We ran HSE06 ΔSCF on an O atom (bonded to 3 Hf at 2.08 to 2.12 Å; 3.1 Å from the defect's centre; 2.4 Å into the amorphous HfO2 from the interface) at a Si dangling bond (backed by three Si) with added F (charge 0; 0.1 Å into the amorphous HfO2 from the interface) in a stack of HfO2-on-silicon system with (001) substrate orientation (remark: atoms' shifts narrowly missed their lab check; one small model of the interface) and found that its O 1s core-level shift relative to the same atom in the defect-free structure is -0.04 eV. When an O atom (bonded to 1 Si at 1.60 Å and 1 Ti at 1.85 Å with an angle of 140°; bonded to the added Ti; 3.4 Å into the amorphous SiO2 from the electrode's outer plane) at Ti on Si's site (2.6 Å into the amorphous SiO2 from the electrode's outer plane) in a stack of amorphous SiO2 between Ru(0001) electrodes with 1.1 more O per nm² is calculated with r2SCAN ΔSCF (remark: atoms' shifts narrowly missed their lab check; one small model of the interface), the O 1s core-level shift relative to the same atom in the defect-free structure is -1.35 eV. We ran PBEsol ΔSCF on HSE06 geometries on an O atom (bonded to 4 Hf at 2.11 to 2.83 Å; 4.6 Å from the defect's centre; 5.9 Å into the amorphous HfO2 from the interface) at an O vacancy (charge +2; 5.1 Å into the amorphous HfO2 from the interface) in a stack of bilayer of a-HfO2 on top of a-Al2O3 (remark: atoms' shifts narrowly missed their lab check; one small model of the interface; includes a wider rearrangement of the stack) and found that its O 1s binding energy shift relative to the average inside the defect-free amorphous HfO2 is -0.02 eV, its initial-state contribution to the O 1s core-level shift relative to the mean line position inside defect-free amorphous HfO2 is 0.10 eV and its final-state contribution to the O 1s core-level shift relative to the mean line inside defect-free amorphous HfO2 is -0.12 eV. We ran LAK ΔSCF on r2SCAN geometries on an O atom (neighbours Ga at 1.82 Å (which has 4 O), Ga at 1.83 Å (4 O), Zn at 2.02 Å (5 O)) in amorphous Ga-Zn oxide (Ga:Zn = 5:1) (defect-free, quenched sample 3) (remark: not checked against measurements; a learned potential made the glass) and found that its EB(O 1s) − ⟨EB(O 1s, defect-free film)⟩ is 0.38 eV. We ran HSE06 ΔSCF on r2SCAN geometries on an O atom (neighbours Ga at 1.84 Å (which has 4 O), Ga at 1.90 Å (4 O), In at 2.11 Å (5 O); 2.45 Å from the defect) at an O vacancy (charge +2; the missing O was bonded to 2 In and 2 Ga; nearest metals Ga at 2.3 Å, In at 2.4 Å, Ga at 2.4 Å, In at 2.4 Å and Ga at 3.3 Å) in indium gallium oxide (amorphous, 1 In per 2 Ga) (remark: not checked against measurements; a learned potential made the glass; without the cell's charged background, about 0.2 eV higher per unit of positive charge) and found that its EB(O 1s) − ⟨EB(O 1s, defect-free film)⟩ is 0.34 eV. When an O atom (of a hydroxyl; neighbours In at 2.13 Å (which has 5 O), In at 2.14 Å (6 O); H at 0.977 Å; 0.98 Å from the defect) at interstitial H (charge +1; as a hydroxyl; nearest metals In at 2.6 Å, In at 2.8 Å, In at 2.8 Å, Ga at 3.3 Å and In at 3.6 Å) in indium gallium oxide (amorphous, 2 In per 1 Ga) is calculated with LAK ΔSCF on r2SCAN geometries (remark: a learned potential made the glass; without the cell's charged background, about 0.2 eV higher per unit of positive charge), the EB(O 1s) − ⟨EB(O 1s, defect-free film)⟩ is 1.28 eV. When an O atom (of a hydroxyl; neighbours Zn at 2.02 Å (which has 5 O), In at 2.19 Å (6 O), In at 2.56 Å (5 O); H at 0.981 Å; 0.98 Å from the defect) at two interstitial H from a split H2 (charge 0; as one H on metal and a hydroxyl; the metals nearest to either H are In at 1.7 Å, Zn at 2.5 Å, Ga at 2.6 Å, In at 2.6 Å and Ga at 3.0 Å) in amorphous mixed oxide of indium, gallium and zinc in the atomic proportions 2:1:1 is calculated with HSE06 ΔSCF on r2SCAN geometries (remark: a learned potential made the glass; the structure isn't a minimum in HSE06), the EB(O 1s) − ⟨EB(O 1s, defect-free film)⟩ is 1.49 eV. When an O atom (bonded to H and C, and to Al of the surface) of intact adsorbed HCOOH on clean Al(111) surface (surface coverage 0.91 nm⁻²) is calculated with PBEsol ΔSCF on r2SCAN+rVV10 geometries (remark: not checked against measurements), the O 1s CLS with the bare substrate's work function added, vs. gaseous HCOOH (O site bonded to H and C) is -3.30 eV. We ran HSE06 ΔSCF on r2SCAN geometries on an O atom (neighbours Ga at 1.79 Å (which has 4 O), Zn at 1.94 Å (4 O), In at 2.23 Å (4 O); 3.48 Å from the defect) at an O vacancy holding one H (charge -1; as H on metal; the missing O was bonded to 2 In, 1 Ga and 1 Zn; nearest metals Ga at 1.8 Å, In at 2.1 Å, In at 2.2 Å, Zn at 2.2 Å and In at 3.5 Å) in amorphous mixed oxide of indium, gallium and zinc in the atomic proportions 5:1:3 (remark: not checked against measurements; a learned potential made the glass; it may ionize in a larger cell; metals trap two of the electrons, and in HSE06 such forms are almost never as stable as charge +1; without the cell's charged background, about 0.2 eV higher per unit of positive charge) and found that its EB(O 1s) − ⟨EB(O 1s, defect-free film)⟩ is -0.39 eV. We ran PBEsol ΔSCF on HSE06 geometries on an O atom (bonded to 1 Ga at 1.89 Å and 2 In at 2.06 to 2.12 Å; 4.4 Å from the defect's centre; 4.4 Å into the amorphous InGaZnO4 from the interface) at C on O's site with added H (charge +5; 2.7 Å into the amorphous InGaZnO4 from the interface) in a stack of bilayer of a-Al2O3 on top of a-InGaZnO4 (remark: atoms' shifts narrowly missed their lab check; one small model of the interface; includes a wider rearrangement of the stack; atoms move off their sites) and found that its O 1s binding energy shift relative to the average inside the defect-free amorphous InGaZnO4 is 0.21 eV, its initial-state contribution to the O 1s core-level shift relative to the mean line position inside defect-free amorphous InGaZnO4 is 0.08 eV and its final-state contribution to the O 1s core-level shift relative to the mean line inside defect-free amorphous InGaZnO4 is 0.13 eV. We ran r2SCAN ΔSCF on HSE06 geometries on an O atom (bonded to 2 Hf at 2.06 to 2.15 Å and 1 Zr at 2.11 Å; 2.8 Å from the defect's centre; 2.0 Å into the orthorhombic Hf0.5Zr0.5O2 from the interface) at an O vacancy with added 2 F (charge +1; spin moment 1 μB; at the interface) in a stack of (100)-oriented orthorhombic Hf0.5Zr0.5O2 on amorphous SiO2 (remark: atoms' shifts narrowly missed their lab check; one small model of the interface; the alloy is an ordered stand-in; the mean of any spin-split line) and found that its O 1s BE shift with respect to the mean line of pristine o-Hf0.5Zr0.5O2 is 0.17 eV. When a hydroxyl's O at interstitial H (charge +1) in amorphous Ga-Zn oxide (Ga:Zn = 2:1) is calculated with r2SCAN ΔSCF (remark: a learned potential made the glass; without the cell's charged background, about 0.2 eV higher per unit of positive charge; some sites include a lasting rearrangement of the glass), the O 1s BE shift vs. the defect-free film's O mean (average of 32 sites) is 1.27 eV, the O 1s core-level binding energy shift relative to the O average in the defect-free film (minimum over 32 sites) is 0.41 eV, the O 1s BE shift vs. the defect-free film's O mean (highest of 32 sites) is 2.39 eV, the site-averaged O 1s CLS in 2-fold gallium coordination (12 sites, site BE minus mean O BE in the defect-free film) is 1.30 eV, the average O 1s binding energy of the 10 sites bonded to 1 Ga and 1 Zn minus the average for O in the defect-free film is 1.01 eV and the average O 1s binding energy of the 8 sites bonded to 1 Ga and 2 Zn minus the average for O in the defect-free film is 1.63 eV.